Task: estimate the PET-OMat-S (machine-learned potential) result for Ba2Pt6Si (#12).
Answer: heat of formation -0.5 eV per atom